Computed values

When Ca3Hf2N6Pu (C2/m, No. 12) is calculated with r2SCAN, the opposite-spin valence band edge below the VBM is 0.95 eV and the conduction band edge splitting ΔE_c between spin channels is 0.12 eV.
We ran r2SCAN on S6Sc5 (C2/m, No. 12) and found that its rigidity modulus is 59.7 GPa, its elastic modulus (E) is 146 GPa, its Poisson's ratio σ is 0.22, its mass density is 3.31 g cm⁻³, its modulus of hydrostatic compression is 86.6 GPa and its universal anisotropy index (5G_V/G_R + K_V/K_R − 6) is 0.48.
We ran r2SCAN on AsNiS (Pmn21, No. 31) and found that its formation energy from the elements is -0.38 eV per atom.
When AlIrO8Sr4 (P21/c, No. 14) is calculated with r2SCAN, the electronic DOS at the Fermi energy is 0.19 per eV per atom.